Formula & Symmetry & Functional & Result \\
\hline
monoclinic MnTa₃V₈N₆ & Cm, no. 8 & r²SCAN & mass density 8.99 g cm⁻³; cohesive energy (E_coh) 6.15 eV/atom; electronic density of states at the Fermi level N(EF) 0.442 per eV per atom \\
orthorhombic Be₂SiON₂ & Cmc2₁, no. 36 & r²SCAN & mass density 3.17 g cm⁻³; energy above the convex hull of competing phases 28 meV atom⁻¹; cohesive energy (E_coh) 6.01 eV/atom \\